compound	symmetry	case	method	remark	result
Sr$_3$Pt$_7$Zn$_2$ intermetallic	C2/m	$\mathrm{Zn_{i}}$ (q = 0) center, supercell size: 48 atoms, reference: pure elements	SOGGA	doubtful: it includes the strain energy of another functional's geometry	defect formation energy 2.14 eV
Nb5Fe4Si4	I4/m	neutral Fe-on-Si antisite, 26-atom cell	HSE06	-	density of states within about 0.4 eV of the Fermi level 0.392 states/eV per atom; spin polarisation near the Fermi level -0.92 %; net spin moment of the cell 24.35 μB; largest spin moment on one atom 2.955 μB
Pb2SnS3	Pmmn	(110) surface, 11.7 Å film	HSE06	-	ionization potential 4.68 eV
YAuGa$_6$ intermetallic	P4/mmm	$\mathrm{Y_{Ga}}$ (q = 0) center (next to 5 Ga), supercell size: 32 atoms, reference: pure elements	TM	doubtful: it includes the strain energy of another functional's geometry	defect formation energy -0.04 eV
Hf$_2$CrB$_6$ (hafnium chromium boride)	P6/mmm	(10$\bar{1}$0)-oriented surface, 4.6 Å slab	r²SCAN	doubtful	work function 4.31 eV
Mg8Ag6AlGa	I4/mmm	-	LDA	doubtful: it includes the strain energy of another functional's geometry	energy of mixing from Mg4Ag3Ga and Mg4Ag3Al in the P4/mmm structure 1.928 meV/atom
Fe26Ir	Fm-3m	-	HSE06	-	density of states within about 0.4 eV of the Fermi level 0.491 states/eV per atom; spin polarisation near the Fermi level -54.91 %; largest spin moment on one atom 2.981 μB
Hf$_2$Ti$_3$VN$_6$ (hafnium titanium vanadium nitride)	Pm	$\mathrm{F_{N}}$ center (next to 2 Hf, 2 Ti and 2 V), 1-in-12 replacement	r²SCAN	-	density of states within about 0.4 eV of the Fermi level 0.406 states/eV per atom; spin polarisation near the Fermi level 3.95 %; net spin moment of the cell 3.589 μB; largest spin moment on one atom 1.817 μB
K$_2$PbHfSe$_4$ (potassium lead hafnium selenide)	P2/m	$\mathrm{V_{Pb}}$ (q = 0) center, 32-atom simulation cell	LC-ωPBE	doubtful	calculated widest gap near the Fermi level 4.358 eV; calculated gap between filled and empty levels 4.358 eV
Sr$_2$Pd intermetallic	Pnma	(001)-oriented surface, 4.8 Å slab	LDA	doubtful: it includes the strain energy of another functional's geometry	surface energy 0.55 J/m²
Sc$_6$NbO$_{12}$ (scandium niobium oxide)	R$\bar{3}$	-	r²SCAN	-	lattice constant a 9.281 Å; lattice constant c 8.729 Å
D022 NbAl3	I4/mmm	In substituting for Al (site 2 of 2), 2.08% In	HSE06	-	density of states within about 0.4 eV of the Fermi level 0.122 states/eV per atom